{"formula": "reaction NH3* + Cl* → NH2* + HCl* on Al-terminated D023-ZrAl3(110)", "xc": "r2SCAN+rVV10//rev-vdW-DF2", "remark": "not checked against measurements", "reaction energy with each species adsorbed separately [eV]": 1.05}
{"formula": "MoC", "sg": "P-6m2", "case": "nickel diffusing by the vacancy mechanism, substitutional on the C site, paired with V_C", "xc": "RPBE on r2SCAN geometries", "remark": "not checked against measurements; activation energies built on it missed their lab check", "activation energy for migration within the (001) plane [eV]": 1.72, "upper bound on the migration barrier for three-dimensional diffusion [eV]": 3.79, "E_saddle,max (solute hops) − E_min (solute–vacancy pair) [eV]": 0.22}
{"formula": "unpassivated (10-10) face of wurtzite ZnO", "case": "ordered monolayer of the carboxylic acid C7HF5O2 (R-COOH → RCOO* + H*, R = pentafluorophenyl, H* on a surface anion)", "xc": "optB88-vdW on rev-vdW-DF2 geometries", "remark": "not checked against measurements; a small difference, which magnifies errors", "differential reaction energy per molecule from 2.39 to 2.98 molecules/nm² (negative = favorable) [eV]": -3.1, "differential reaction energy per molecule from 2.98 to 3.98 molecules/nm² (negative = favorable) [eV]": -2.2}
{"formula": "aqueous reaction in which HF breaks the Ge-Ge bond of the Ge model cluster Ge(OH)2F-GeH3", "case": "1 M etchant, 3 more waters treated explicitly, associative channel", "xc": "ωB97M-V/SMD//B3LYP-D4", "remark": "this method missed its lab check; in ωB97M-V/SMD it lies below a neighboring minimum, so is no barrier from that side", "ΔG‡ of TS3 (step with 2 H transfers) with respect to the separated reactants at 25 °C [kJ/mol]": 167.6}
{"formula": "hexagonal La2O3", "sg": "P-3m1", "case": "Y(La)–O(i) complex, charge -1, spin 1/2, about Cs symmetry, nucleus: La with 7 O at 2.28 to 2.77 Å, 4.65 Å from the atom with the most spin", "xc": "DFT-HSE06", "remark": "this charge is never the stable one; the isotropic part lacks core polarization", "smallest-magnitude principal value of the HFC tensor A(¹³⁹La) [MHz]": 10.3, "¹³⁹La A-tensor principal component (intermediate in magnitude) [MHz]": 10.3, "largest-magnitude principal value of the ¹³⁹La hyperfine tensor [MHz]": 14.5}
{"formula": "Si0.5Ge0.5(100)-2×1 capped with one H per dimer atom", "case": "etch step (*Ge)SiF3 + HF(g) + H2O(g) → *GeH + H2O(g) + SiF4(g) (HF breaking the last Si-Ge back bond, with H2O as the proton's relay; once the site has reacted with 2 HF), one Si at the site coordinated before the step to F at 1.58, 1.59 and 1.59 Å and Ge at 2.37 Å, 1.22 nm² simulation cell", "xc": "ωB97M-V//r2SCAN+rVV10", "remark": "not checked against measurements; one random arrangement of the alloy", "combined adsorption energy of the two reactant molecules before reaction (negative = exothermic) [eV]": -0.80, "overall reaction energy, separated reactants to separated products [eV]": -1.29, "reaction energy from the separated reactants to the adsorbed products, before desorption [eV]": -1.85, "desorption energy of the two gaseous products together [eV]": 0.55}
{"formula": "α-cristobalite SiO2(101) with 4.9 Q³ silanols/nm²", "case": "surface O atom (bonded to H and Si, and to Hf of the adsorbate; 0.1 Å above the adsorbate-free surface's top heavy atom) beside the adsorbed product of the step O-Hf(NEtMe)3* + HCOOH → O-Hf(NEtMe)2(O2CH)* + HNEtMe (earlier: Hf(NEtMe)4 binds at O-H and loses NEtMe as HNEtMe), surface coverage 0.61 nm⁻²", "xc": "HSE06 ΔSCF on r2SCAN+rVV10 geometries", "remark": "its lab check passed, but had no case like this; the product may have lower forms", "O 1s binding energy (referenced to the vacuum level of the adsorbate-free surface, calibrated to one measured line) [eV]": 539.58, "O 1s BE shift from the substrate signal [eV]": 1.63}
{"formula": "wurtzite AlN", "case": "Al(i), M_tot = 1 μ_B at q = +2, M_tot = 0 μ_B at q = +1", "xc": "DD-r2SCAN", "remark": "one charge is never the lowest (negative U); such values missed their lab check", "structural relaxation energy of the q = +2 state from the atomic positions of the q = +1 state [eV]": 1.35, "Huang–Rhys factor for lattice relaxation after the charge-state change +1 → +2, evaluated in charge state +2": 38, "effective phonon frequency ħΩ for charge state +2 in the +2/+1 configuration coordinate diagram [meV]": 32, "structural relaxation energy of the q = +1 state from the atomic positions of the q = +2 state [eV]": 1.32, "Huang–Rhys factor for lattice relaxation after the charge-state change +2 → +1, evaluated in charge state +1": 38, "effective phonon frequency ħΩ for charge state +1 in the +2/+1 configuration coordinate diagram [meV]": 31}
{"formula": "amorphous mixed oxide of indium, gallium and zinc in the atomic proportions 2:3:1", "case": "Ga atom (bonded to 5 O; 2.53 Å from the defect) at interstitial H (charge +1; as a hydroxyl; nearest metals Zn at 2.3 Å, Zn at 2.4 Å, Ga at 2.4 Å, Ga at 2.5 Å and In at 3.0 Å)", "xc": "HSE06 on r2SCAN geometries", "remark": "such values missed their lab check; a learned potential made the glass", "⁷¹Ga C_Q [MHz]": 22.2}
{"formula": "OsAl", "sg": "Pm-3m", "case": "free-standing 3.03 nm thick (111) film, atomic layers: 35, termination: Al on both faces", "xc": "DFT-r2SCAN", "remark": "this method missed its lab check on elements' work functions", "work function Φ [eV]": 4.82}
{"formula": "amorphous Al2SiO5", "case": "one Ne atom, at one cell's lowest site, centred 2.54 Å from the nearest atom of the undisturbed glass, closest contact Ne to O 2.61 Å", "xc": "PBE0-D3(BJ) on r2SCAN+rVV10 geometries", "remark": "not checked against measurements; a learned potential made the glass", "energy of solution from the gas phase (negative if energetically favourable) [eV]": 0.17}
{"formula": "a-Ga-Zn-O (cation ratio Ga:Zn = 1:1)", "case": "O atom (of a hydroxyl; neighbours Ga at 1.93 Å (which has 5 O), Zn at 2.04 Å (5 O); H at 0.984 Å; 0.98 Å from the defect) at interstitial H (charge -1; as a hydroxyl; nearest metals Zn at 2.6 Å, Ga at 2.6 Å, Zn at 2.7 Å, Zn at 2.8 Å and Ga at 2.9 Å)", "xc": "DFT-r2SCAN", "remark": "such values missed their lab check; a learned potential made the glass; metals trap two of the electrons", "¹⁷O quadrupole coupling C_Q (eQV_zz/h) [MHz]": -5.08, "electric-field-gradient (EFG) asymmetry η": 0.80}
{"formula": "amorphous mixed oxide of indium, gallium and zinc in the atomic proportions 1:1:2", "case": "In atom (bonded to 5 O at 2.07 to 2.33 Å), undefected host, quenched structure no. 7", "xc": "DFT-r2SCAN", "remark": "such values missed their lab check, which had only other elements; a learned potential made the glass", "quadrupole coupling constant C_Q of ¹¹⁵In [MHz]": 146, "electric-field-gradient (EFG) asymmetry η": 0.57}
{"formula": "a-Nb2O5", "case": "reaction Nb-O + CH3OH → Nb-OCH3 + H-O of one molecule with one Nb-O bond, one site chosen for a low-lying TS, d(Nb–O) = 2.05 Å, ∠Nb–O–Nb = 135°, 6 O on the attacked Nb, 2 Nb on the leaving O", "xc": "PBE0-D3(BJ) on r2SCAN+rVV10 geometries", "remark": "a learned potential made the glass", "calculated supercell bandgap at the Γ point prior to insertion of the molecule [eV]": 4.87, "calculated HOMO–LUMO gap of the reactant-complex cell at Γ [eV]": 4.87}
{"formula": "hydroxylated m-HfO2(-111) (2.3 terminal OH and 2.3 μ-OH per nm²)", "case": "band of the symmetric C-H stretch of CH2 bonded to two C (one mode per cell) at the reacting site after the step O-H* + Ru(EtCp)(dmpd) → O-Ru(EtCp)* + Hdmpd (dmpd = 2,4-dimethylpentadienyl), supercell cross-section 1.3 nm²", "xc": "r2SCAN+rVV10", "remark": "such values missed their lab check in r2SCAN+rVV10; the product may have lower forms", "harm. freq. [cm-1]": 2994, "anharmonic vibrational frequency in the Morse approximation [cm-1]": 2862, "harmonic wavenumber with deuterium substituted for hydrogen [cm-1]": 2181}
{"formula": "clean Si(111)-2×2 with adatoms", "case": "gain peak (mostly the Si-H stretch of SiH bonded to two Cl and Si) in the infrared difference spectrum (after less before, reacting groups only, field normal to the surface, 20 cm-1 line width) of the step SiH2Cl2(g) → SiHCl2* + H* (at an adatom and the nearest rest atom (bare Si and bare Si)), supercell cross-section 1.5 nm²", "xc": "r2SCAN+rVV10", "remark": "not checked against measurements; the product may have lower forms", "height-matched single-line IR intensity gained per simulation cell [km/mol]": 24}
{"formula": "antiferrodistortive SrTiO3", "case": "Ir(Ti), charge 0, spin 1/2, about C1 symmetry, nucleus: O with 2 Ti at 1.89 to 2.03 Å and 2 Sr at 2.67 to 2.69 Å, 4.26 Å from the atom with the most spin", "xc": "r2SCAN on HSE06 geometries", "remark": "some of the distortion may be the host's own", "electric quadrupole interaction constant eQV_zz/h of O-17 [MHz]": -0.85, "site spin magnetisation (Voronoi-cell integration) [electrons]": 0.010}
{"formula": "V_As near the interface of coherently strained Al0.25Ga0.75As on GaAs(001)", "case": "6.4-Å depth into GaAs relative to interface 1, bonded to 4 Ga atoms", "xc": "DFT-HSE06", "remark": "one site in one model", "net spin moment, q = +1 [μ_B]": 0.00, "shortest Ga–Ga internuclear distance across the vacancy with defect charge q = +1 [angstrom]": 2.96}
{"formula": "4H-SiC", "sg": "P63mc", "case": "B on C's site next to S on C's site, 4H polytype, charge 0, spin 1/2, on the hexagonal site of C and the quasi-cubic site of C, about C1 symmetry, nucleus: Si with 4 C at 1.88 to 1.89 Å, 2.72 Å from the atom with the most spin", "xc": "PBEsol on HSE06 geometries", "remark": "probably depends on the cell's size", "site spin magnetisation (Voronoi-cell integration) [electrons]": 0.047}
{"formula": "a single Ge adatom on bare GaAs(110)", "xc": "transition-state theory on rev-vdW-DF2 with r2SCAN+rVV10's prefactor", "remark": "the same calculation in r2SCAN+rVV10 missed its lab check on barriers", "surface-diffusion hop rate per path, second-lowest-barrier direction, 25 °C [s⁻¹]": 0.00095, "surface-diffusion hop rate per path, second-lowest-barrier direction, 100 °C [s⁻¹]": 1.1, "surface-diffusion hop rate per path, second-lowest-barrier direction, 250 °C [s⁻¹]": 3700, "surface-diffusion hop rate per path, second-lowest-barrier direction, 400 °C [s⁻¹]": 330000}
{"formula": "clean W(110)", "case": "surface W atom (bonded to 10 W, and to N of the adsorbate; level with the adsorbate-free surface's top heavy atom; one of 3 alike) beside the adsorbed product of the step NMe2* → NMe* + CH3* (earlier: NMe2 is adsorbed alone), surface coverage 0.88 nm⁻²", "xc": "RPBE ΔSCF on r2SCAN+rVV10 geometries", "remark": "its lab check passed, but had no case like this; the product may have lower forms", "W 4f7/2 core-level binding energy relative to EF (calibrated against one experimental peak) [eV]": 31.33, "W 4f7/2 BE shift from the substrate signal [eV]": -0.06}
{"formula": "calcium- and hafnium-codoped wurtzite GaN, with 8.33% and 8.33% of cation sites occupied, respectively", "case": "biaxially strained (0%) (0001) film, single Ga40Ca4Hf4N48 SQS, coherent polarization reversal through the layered hexagonal phase", "xc": "DFT (LDA)", "remark": "the same calculation in r2SCAN+rVV10 missed its lab check; real films switch at far lower fields", "intrinsic Ec from the steepest slope of the path (forward) [MV/cm]": 35.1, "backward intrinsic coercive field (maximum-slope estimate from the switching path) [MV/cm]": 34.0}
{"formula": "luzonite-type Ga0.75Al0.25As", "case": "K(Al), atomically ordered alloy", "xc": "DFT-HSE06", "remark": "a charge may not be stable", "charge-state transition level (2-/-) referenced to the VBM [eV]": 0.83, "charge-state transition level (2-/-) under the CBM [eV]": 0.85}
{"formula": "m-ZrO2", "case": "Mn(Zr), M_tot = 4 μ_B at q = +1, M_tot = 3 μ_B at q = 0", "xc": "DFT-HSE06", "remark": "the spin is unsure; such energies were too low in their lab check", "vertical luminescence energy for conduction-band electron capture, initial defect charge +1 [eV]": 3.46}